We ran r2SCAN on tetragonal SrMo$_2$Si$_2$C [#123] and found that its magnetic moment per atom is 0.00 Bohr magnetons per atom.
When the (010) surface of NaCoTiO4 [P-1] (no spin) is calculated with r2SCAN, the surface formation energy is 0.61 J/m2.